Simulation summary

According to r²SCAN+rVV10, Ba3As4O [P21/c, monoclinic] has a C11 of 46.4 GPa, a C12 of 22.1 GPa, a C13 of 23.2 GPa, a C22 of 51.8 GPa, a C23 of 27.9 GPa and a C33 of 64.1 GPa.
At the r2SCAN meta-GGA level, Ti8TaBi2 [C2/m, monoclinic] shows a C11 of 195 GPa, a C12 of 76.3 GPa, a C13 of 47.7 GPa, a C22 of 206 GPa, a C23 of 79.7 GPa and a C33 of 201 GPa.
At the r2SCAN meta-GGA level, La3MnAlS7 [P63, hexagonal] shows a C11 of 111 GPa, a C12 of 38.0 GPa, a C13 of 47.9 GPa, a C33 of 68.9 GPa and a C44 of 36.5 GPa.
According to r2SCAN meta-GGA, Ag3BiF6 [P21/c, monoclinic] has a C44 of 7.6 GPa, a C55 of 7.1 GPa, a C66 of 8.7 GPa, a C15 of 3.1 GPa, a C25 of 3.3 GPa and a C35 of 8.8 GPa.
At the r²SCAN+rVV10 level, Ta2RhS6 [C2/m, monoclinic] shows a C46 of -1.1 GPa.
According to r2SCAN meta-GGA, LaAg2Zn [C2/c, monoclinic] (remark: elastically unstable) has a C11 of 108 GPa, a C12 of 55.9 GPa, a C13 of 50.0 GPa, a C22 of 111 GPa, a C23 of 52.4 GPa and a C33 of 102 GPa.
According to r2SCAN meta-GGA, Cu2GaS3 [Imm2, orthorhombic] has a C11 of 136 GPa, a C12 of 46.2 GPa, a C13 of 75.9 GPa, a C22 of 139 GPa, a C23 of 70.8 GPa and a C33 of 112 GPa.
At the r2SCAN meta-GGA level, Ca2PdGa2 [C2/m, monoclinic] shows a C46 of 5.3 GPa.
According to r²SCAN+rVV10, C10H28Cl4P4Si [P-1] has a C44 of 3.9 GPa, a C55 of 9.6 GPa, a C66 of 6.5 GPa, a C14 of -1.3 GPa, a C15 of -0.8 GPa and a C16 of 1.2 GPa.
At the r2SCAN meta-GGA level, Y3Pt7Ag2 [R-3m, rhombohedral] shows a C11 of 256 GPa, a C12 of 135 GPa, a C13 of 108 GPa, a C33 of 272 GPa, a C44 of 33.5 GPa and a C14 of 12.7 GPa.
According to r2SCAN meta-GGA, CrAl3 [I4/mmm] has a C11 of 186 GPa, a C12 of 68.3 GPa, a C13 of 43.1 GPa, a C33 of 234 GPa, a C44 of 97.9 GPa and a C66 of 115 GPa.
According to r²SCAN+rVV10, Sn2AsSe [R-3m, rhombohedral] has a C11 of 91.8 GPa, a C12 of 50.0 GPa, a C13 of 53.0 GPa, a C33 of 89.7 GPa, a C44 of 24.2 GPa and a C14 of 5.9 GPa.